Computed values

crystal; symmetry; case; functional; remark; result
monoclinic As2BaO8Sc; C2/m; -; r²SCAN; -; "average Ba Bader charge 1.69 e; average Sc Bader charge 2.21 e; average As Bader charge 2.86 e; average O Bader charge -1.20 e"
rhombohedral Pd5Pt3; R-3m; -; r²SCAN; metallic, and in good metals electrons carry most of the heat; "electronic thermal conductivity LσT at 300 K (Wiedemann–Franz) 63 W m⁻¹ K⁻¹; bulk-to-shear modulus ratio 3.43; speed of longitudinal sound waves 4.39 km s⁻¹; sound velocity vT (shear mode) 2.01 km s⁻¹; average speed of sound 2.27 km s⁻¹; Debye temp. 273 K; κL,min 0.77 W m⁻¹ K⁻¹"
trigonal Ge2La6MgSe14; P3; -; r²SCAN + SOC; -; "valence-band split-off energy 0.43 eV; energy separation of the spin-split valence bands 0.00 meV; spin-splitting coefficient αVB 0.07 eV Å; spin-splitting energy ΔE (CB) 5 meV"
B2 HgLi; -; -; r²SCAN; -; calculated band-gap energy (incl. SOC) 0.00 eV
Y2Ag3SnSe6; C2/m; 119Sn Mössbauer spectrum; r²SCAN; -; "isomer shift (IS) at the Sn site relative to CaSnO3 or SnO2 2.92 mm/s; Sn quadrupole splitting -0.08 mm/s; electric field gradient (EFG) Vzz at tin nuclei 0.94 ×10²¹ V/m²; tin electric field gradient (EFG) asymmetry parameter 0.19"
monoclinic Br2I4K2V; C2/m; -; r²SCAN+U+rVV10; -; net magnetization 0.11 μ_B/atom
trigonal OS2Sr3; P-3m1; -; r²SCAN; -; "shortest Sr–O bond length 2.72 Å; shortest Sr–S bond length 2.96 Å"
tetragonal AlB2Hf2Ru5; P4/mbm; -; r²SCAN; -; "interband part of Im ε(ω) at a photon energy of 3 eV 20; interband part of Im ε(ω) at a photon energy of 5 eV 11"